Calculated properties

We ran r2SCAN+rVV10 on CO adsorbed on bare 4H-SiC(11-20) (coverage 0.93 per nm², intact) and found that its deformation energy of the surface is 1.48 eV, its deformation energy of the adsorbate is 1.88 eV, its interaction energy of the deformed adsorbate and surface is -4.75 eV, its nonlocal dispersion term of the adsorption energy is -0.16 eV, its zero-point energy change on adsorption is 0.12 eV and its highest harmonic wavenumber of the adsorbate is 1410 cm-1.
We ran BEEF-vdW on rescaled rev-vdW-DF2 geometries on Cu in place of one Al atom in the top plane of the Al-terminated NiAl(100) surface (remark: the same calculation in rev-vdW-DF2 missed its lab check on pure metals) and found that its segregation energy (from the like site 5.7 Å deep, negative if this site is favored) is -0.95 eV.
We ran PBEsol on the band of the antisymmetric Mo-Cl stretch of Cl bonded to Mo and Rh (one mode per cell) at the reacting site after the step MoCl5 → MoCl4* + Cl* on clean (111) surface of rhodium (cell covering 1.0 square nanometres) (remark: not checked against measurements; the product may have lower forms) and found that its infrared intensity (per cell, field normal to the surface) is 0.4 km/mol.
We ran G0W0@ωB97X-D3(BJ)//ωB97X-D3(BJ) on gaseous Ga(OiPr) (name: isopropoxogallium) (remark: not checked against measurements) and found that its binding energy of occupied level 14 (counted from the highest, with levels of like energy grouped) is 26.0 eV and its binding energy of occupied level 15 (counted from the highest, with levels of like energy grouped) is 29.9 eV.
When a Sb substitutional on Ga in beta-gallium oxide (charge +1, spin 1/2, on the Ga site with 6 O at a mean 2.00 Å, about Cs symmetry, nucleus: Ga with 4 O at 1.82 to 1.89 Å, 3.51 Å from the atom with the most spin, mean of 3 alike) is calculated with DD-PBE0 on HSE06 geometries (remark: this charge is never the stable one; the isotropic part lacks core polarization), the isotropic ⁶⁹Ga hyperfine coupling a is 25.2 MHz and the axial ⁶⁹Ga hyperfine coupling b (A∥ = a + 2b) is 1.31 MHz.
We ran ωB97X-D3(BJ) on the gas-phase abstraction reaction of O atoms with Nb(CH₃)₃Cl₂ to give Nb(CH₂)(CH₃)₂Cl₂ and OH and found that its C-H distance (reacting bond in the first reactant) is 1.10 Å, its C-H Mayer bond order (reacting bond in the first reactant) is 0.92, its Hirshfeld charge on the Nb in the first reactant is 0.79 e and its Hirshfeld charge on the C at the reaction site in the first reactant is -0.28 e.
We ran rev-vdW-DF2 on r2SCAN+rVV10 geometries on the reaction Nb-O + CH3OH → Nb-OCH3 + H-O of one molecule with one Nb-O bond in amorphous phase of Nb₂O₅ (one bond chosen as representative, 2.05 Å long, coordination 7 O at the attacked Nb and 2 Nb at the leaving O, angle at that O 110°) (remark: barely checked against measurements; a learned potential made the glass; other bonds change too; probably about 0.2 eV too low, to judge by coupled cluster on molecules; the search is unsure in glasses with a metal; includes the molecule's move from another atom, where it may react more easily; the attacked bond doesn't fully break) and found that its activation barrier (from the molecule's lowest state beside the bond) is 1.31 eV.
We ran one-shot HSE06 on r2SCAN+rVV10 orbitals and geometries on a freestanding rutile-type TiO₂ (P42/mnm) nanosheet with (100) faces and a thickness of 6 cation layers (double-sided adsorption, 5 HF per side per (2×2) cell of 54 Å²) (remark: not checked against measurements; some molecules are loosely bound and turn easily; sensitive to the arrangement of H; the k-mesh can miss a band edge) and found that its ionisation energy (mean of both faces) is 8.02 eV.
We ran RPBE//r2SCAN+rVV10 on the reaction F* + H* → HF(g) (recombinative desorption) at the two atoms of one dimer (Ge-F and Ge-H) on (001)-oriented Si with an otherwise Cl-saturated 2×1 surface reconstruction (calculated in a cell of 2.36 square nanometers) (remark: r2SCAN+rVV10 missed its lab check on barriers) and found that its activation barrier is 1.64 eV and its reverse barrier (from the adsorbed products) is 0.51 eV.
When the C-Ge pair (C_{Si}–Ge_{Si}) in α-quartz silica (total magnetization (μB): 0 for q = 0, 1 for q = -1) is calculated with HSE06 (remark: one charge is never the lowest (negative U); one vibration describes it poorly; from an extrapolated curve; such values missed their lab check), the Huang Rhys factor (charge -1, from the geometry of charge 0) is 69.
We ran DD-r2SCAN on the Mn-O pair (Mn_{Ga}–O_{N}) in wurtzite gallium nitride (#186) (most stable geometry for each charge state) (remark: the pair may not be bound; not checked against measurements) and found that its lowest principal value of the elastic dipole (positive if it expands the crystal) (charge +2, Fermi level at the valence band top) is -4.8 eV, its middle principal value of the elastic dipole (positive if it expands the crystal) (charge +2, Fermi level at the valence band top) is 2.5 eV and its highest principal value of the elastic dipole (positive if it expands the crystal) (charge +2, Fermi level at the valence band top) is 8.7 eV.
We ran harmonic transition-state theory on optB88-vdW//rev-vdW-DF2 on the decomposition of chemisorbed or physisorbed (CH₃)₃CNH₂ to surface-bound (CH₃)₃CNH and H on Hf/N-terminated HfN(100) (remark: the same calculation in rev-vdW-DF2 missed its lab check on barriers; the barrier may be too low, as DFT didn't follow the whole path) and found that its log10 of the forward rate constant in s⁻¹ (200 °C) is 3.1, its log10 of the forward rate constant in s⁻¹ (300 °C) is 4.8, its log10 of the forward rate constant in s⁻¹ (400 °C) is 5.9, its log10 of the backward rate constant in s⁻¹ (300 °C, per site at unit coverages) is -2.1 and its log10 of the reaction probability per collision from the gas (300 °C) is -0.6.
We ran r2SCAN on the Se-vacancy pair (Se_{As}–V_{As}) in zinc-blende gallium arsenide (lowest-energy state along the hop path) (remark: the pair may not be bound; a rival form or path lies close; this method missed its lab check) and found that its lowest principal value of the elastic dipole (positive if it expands the crystal) (charge +2, Fermi level at the valence band top) is -7.1 eV, its middle principal value of the elastic dipole (positive if it expands the crystal) (charge +2, Fermi level at the valence band top) is 1.7 eV and its highest principal value of the elastic dipole (positive if it expands the crystal) (charge +2, Fermi level at the valence band top) is 3.5 eV.
We ran LAK on r2SCAN geometries on an O atom (bonded to 2 In and 2 Zn; 3.90 Å from the defect) (the higher in coupling of 2 such) at an O vacancy with one H 4.1 Å away (charge -1; as H on metal; the missing O was bonded to 1 In and 3 Zn; the metals nearest to the vacant site are In at 1.4 Å, Zn at 1.8 Å, Zn at 2.1 Å, Zn at 2.7 Å and Zn at 3.3 Å) in a-InZnO (In:Zn = 1:3) (remark: such values missed their lab check; a learned potential made the glass; it may ionize in a larger cell; metals trap two of the electrons, and in HSE06 such forms are almost never as stable as charge +1) and found that its quadrupole coupling C_Q of ¹⁷O is 1.88 MHz.
We ran LC-ωPBE-D3(BJ)/SMD//B3LYP-D4 on H₃PO₄-mediated Si–O bond hydrolysis in Si(OSiH₃)(OH)₂–OH (SiO₂ cluster model) in water (explicit solvation by 3 further H2O, 1 mol dm⁻³ etchant, by an associative mechanism) (remark: this method missed its lab check; the change with temperature is unreliable) and found that its log10 of the Eyring rate per bond in s⁻¹ (80 °C, 1 mol/L of etchant) is -0.3 and its log10 of the Eyring rate per bond in s⁻¹ (160 °C, 1 mol/L of etchant) is 0.1.
When Si on Se's site in free-standing monolayer 1T-SnSe2 is calculated with r2SCAN+rVV10 (remark: the same atoms are lower as another defect; such values missed their lab check), the transition level above valence band (+2/+1) is 0.23 eV, the transition level below conduction band (+2/+1) is 0.87 eV and the transition level relative to the vacuum level (+2/+1) is -6.11 eV.
When an O atom (bonded to 3 In and 1 Ga; 2.79 Å from the defect) at an O vacancy with one H 4.1 Å away (charge -1; as H on metal; the missing O was bonded to 1 In and 2 Ga; the metals nearest to the vacant site are In at 1.6 Å, In at 1.6 Å, In at 2.9 Å, In at 3.2 Å and Ga at 3.5 Å) in a-InGaO (In:Ga = 2:1) is calculated with LAK on r2SCAN geometries (remark: such values missed their lab check; a learned potential made the glass; metals trap two of the electrons, and in HSE06 such forms are almost never as stable as charge +1), the quadrupole coupling C_Q of ¹⁷O is 2.40 MHz.
We ran HSE06 ΔSCF on r2SCAN+rVV10 geometries on an F atom (bonded to C, and to Hf of the surface; F-C 1.43 Å, F-surface Hf 2.43 Å) of intact adsorbed hexafluorobutadiene on clean (001) face of HfO₂ in the monoclinic phase (at a coverage of 0.95/nm²) (remark: its lab check passed, but had no case like this; the surface is metastable, as it has a lower form; at best metastable, as a reacted form is lower; a bond of the surface opens) and found that its core-level F 1s binding energy (from the vacuum level of the adsorbate-free surface, calibrated to one measured line) is 692.93 eV.
We ran r2SCAN on an O atom (bonded to 3 In; 3.65 Å from the defect) at an O vacancy (charge 0; the missing O was bonded to 3 In; nearest metals In at 1.7 Å, In at 2.1 Å, In at 3.4 Å, In at 3.6 Å and In at 3.8 Å) in a-InZnO (In:Zn = 2:1) (remark: such values missed their lab check; a learned potential made the glass; it may ionize in a larger cell) and found that its quadrupole coupling C_Q of ¹⁷O is 5.10 MHz and its field-gradient asymmetry η is 0.30.
When an O atom (bonded to 3 In and 1 Zn at 1.96 to 2.24 Å) in non-crystalline In–Ga–Zn oxide with [In]:[Ga]:[Zn] = 1:2:1 (non-defective cell, melt-quench realization 5) is calculated with HSE06 on r2SCAN geometries (remark: such values missed their lab check; a learned potential made the glass), the quadrupole coupling C_Q of ¹⁷O is -2.20 MHz.
We ran optB86b-vdW on r2SCAN geometries on a Sb interstitial in dimolybdenum carbide (#60) (remark: not checked against measurements) and found that its solution energy (against bulk Sb) is 7.24 eV.
When a C atom (bonded to 3 H and Si; one of 3 alike) of intact adsorbed SiMe3(NMe2) on Cu₂O(111) (clean surface) (at a coverage of 0.81/nm²) is calculated with PBEsol ΔSCF on r2SCAN+rVV10 geometries (remark: its lab check passed, but had no case like this; another termination may be more stable; the surface is metastable, as it has a lower form), the core-level C 1s binding energy (from the vacuum level of the adsorbate-free surface, calibrated to one measured line) is 289.46 eV.
When the reaction RuOF4* → RuF4* + O* on Ru(0001) precovered with 15.7 Zn per nm² (1.02 nm² cell) is calculated with optB88-vdW//rev-vdW-DF2 (remark: the same calculation in rev-vdW-DF2 missed its lab check on clean surfaces' barriers; the barrier may be far too high, as the path may not begin at the reactant's lowest pose; it binds differently on the clean surface), the energy of the transition state less that on the clean surface, both relative to the gas is 2.02 eV.
We ran r2SCAN on an O atom (bonded to 1 In, 1 Ga and 2 Zn; 3.50 Å from the defect) at an O vacancy with one H 4.0 Å away (charge -1; as H on metal; the missing O was bonded to 1 In, 1 Ga and 1 Zn; the metals nearest to the vacant site are Ga at 1.4 Å, In at 1.7 Å, Zn at 2.2 Å, Zn at 3.3 Å and In at 3.5 Å) in InGaZnO₄ (amorphous) (remark: not checked against measurements; a learned potential made the glass; metals trap two of the electrons, and in HSE06 such forms are almost never as stable as charge +1; without the cell's charged background, about 0.2 eV higher per unit of positive charge; with the core hole its sign may differ) and found that its initial-state O 1s binding-energy shift (relative to its element's mean in the defect-free film) is -0.16 eV and its initial-state O 1s binding-energy shift (relative to the same atom without the defect) is -0.08 eV.
When a surface Co atom (bonded to 7 Si, and to I of the adsorbate; 0.5 Å below the adsorbate-free surface's top heavy atom) beside reacted HfI4 (split into HfI3 (on Co and Si) and I (on Co and Si)) on Si-terminated bare CoSi₂(111) surface (outermost trilayer Si-Co-Si) (at a coverage of 0.91/nm²) is calculated with PBEsol ΔSCF on r2SCAN+rVV10 geometries (remark: its lab check passed, but had no case like this; other products may be lower), the core-level Co 2p3/2 binding-energy shift (relative to the substrate's own line) is -0.22 eV.
We ran rev-vdW-DF2 on MoO2(acac)2 adsorbed on Mo(110) precovered with 4.6 NH per nm² (1.75 nm² cell, acac: acetylacetonate) and found that its net Bader charge on the adsorbate is -2.56 e, its work function change on adsorption is -0.34 eV and its highest harmonic wavenumber of the adsorbate is 3098 cm-1.
We ran ωB97X-D3(BJ) on the protonolysis reaction BCl₃(g) + HBr(g) → BBrCl₂(g) + HCl(g) and found that its B-Br distance (new bond in the first product) is 1.90 Å, its B-Br Mayer bond order (new bond in the first product) is 1.34, its Hirshfeld charge on the B in the first product is 0.14 e, its H-Cl distance (new bond in the second product) is 1.28 Å and its H-Cl Mayer bond order (new bond in the second product) is 0.99.
We ran r2SCAN on HSE06 geometries on the Ga-Ge pair (Ga_{Al}–Ge_{Al}) in wurtzite aluminum nitride (charge 0, spin 1/2, about Cs symmetry, nucleus: Ge with 4 N at 1.96 to 1.99 Å, part of the defect and with the most spin) (remark: this charge is never the stable one) and found that its quadrupole coupling eQVzz/h of ⁷³Ge is 15.9 MHz and its net spin on the atom (in its Voronoi cell) is 0.272 electrons.
We ran HSE06 on interstitial H near the SiO₂/Si₀.₇₅Ge₀.₂₅(110) interface, with Si₀.₇₅Ge₀.₂₅ strained to match Si (0.2 Å into the Si₀.₇₅Ge₀.₂₅ from interface 1, 1 Si neighbours at charge +1, 1 Si at charge -1) (remark: one site in one model; a metastable level; its rebonding leaves an atom further out short of a bond; its depth differs with its charge; this method missed its lab check) and found that its transition level above valence band of Si0.75Ge0.25 (0/-1) is 0.31 eV, its transition level below conduction band of Si0.75Ge0.25 (0/-1) is 0.59 eV, its transition level above valence band of amorphous SiO2 (0/-1) is 4.12 eV and its transition level below conduction band of amorphous SiO2 (0/-1) is 3.35 eV.
When diffusion of the interstitial O along the coincidence interface of RuAl(110) with O-terminated α-quartz SiO2(0001) (matched at 10:6 surface cells, rotated by 0°, SiO2 strained by 1.1% and -1%) is calculated with r2SCAN (remark: this method missed its lab check; an idealized interface; the host has moments that may be an artifact; not relaxed in its magnetic state; the interface was relaxed in a higher electronic state), the segregation energy from the same defect in bulk RuAl (negative if bound) is -3.16 eV.
When the reaction Si2H6* → 2 SiH3* on Si-terminated PtSi(011) (axes b < a < c) precovered with 3.8 CH3 per nm² (1.58 nm² of surface per periodic cell) is calculated with harmonic transition-state theory on rev-vdW-DF2 (remark: this method missed its lab check on clean surfaces' barriers), the log10 of the forward rate constant in s⁻¹ (200 °C) is 5.2, the log10 of the forward rate constant in s⁻¹ (300 °C) is 6.4, the log10 of the forward rate constant in s⁻¹ (400 °C) is 7.2, the log10 of the backward rate constant in s⁻¹ (300 °C, per site at unit coverages) is -5.2 and the log10 of the reaction probability per collision from the gas (300 °C, if the layer doesn't block it) is -5.2.
When a 2-atom Al cluster on bare C54-TiSi2(001) (lowest form found, unreacted with the surface) is calculated with r2SCAN+rVV10 (remark: this method missed its lab check; rests on an intact structure that is metastable against reacting with the surface; the thin slab distorts; the surface is metastable, as it has a lower form), the binding energy per atom against isolated adatoms (positive if bound) is 0.32 eV and the energy to detach one atom as an isolated adatom is 0.64 eV.